Calculated properties

AgAuNiSn [P3m1] was studied in LDA (remark: doubtful: it relaxed to a cell whose proportions differ from the given one's by over 8%), where its cell volume per atom equals 16.6 Å^3/atom.
Within HSE06, Mg2GdAu [I4/mmm] is found to have an E_f of -0.31 eV/atom.
Tl3WO3F3 [R3] (at 4 GPa) was studied in HSE06, where its calculated band-gap energy equals 3.94 eV.
Ti₂NbGe₂ [P4/mbm] was studied in r2SCAN+SOC, where its density of electronic states g(E) within roughly 0.2 eV on either side of the Fermi level equals 0.476 states/eV per atom.
CdMoF₆ [R-3] (ε_biax = -0.8% in the (0001) plane) was studied in HSE06 (remark: doubtful: it relaxed to a cell whose proportions differ from the given one's by over 8%), where its cell volume per atom equals 16.5 Å^3/atom.
Within rev-vdW-DF2, HfZr3S3Se5 [Cm] (at 4 GPa) is found to have a calculated band-gap energy of 0.00 eV.
HfTa₂VC₃ [R3m] (ε_biax = -2% in the (0001) plane) was studied in r²SCAN, where its calculated band-gap energy equals 0.00 eV.
Within HSE06, Pt₄Fe₄Ga [I4/mmm] is found to have a net magnetization of 1.55 Bohr magnetons per atom.